[r²SCAN] elemental silicon (Si) (Fd-3m, #227), boron interstitial at the 90° Shockley partial, Burgers vector 1/6⟨112⟩, line along ⟨110⟩, glide plane (111), core structure: glide set, with the double-period reconstruction, one defect per 15.4 Å of line: distance from B to its nearest atom (at the core, charge 0) = 1.96 Å, Löwdin charge of B (at the core, charge 0) = -0.50 e, distance of its best site from the core's centre (charge 0) = 1.0 Å, excess Voronoi volume of its best site in the clean core (charge 0) = 1.8 %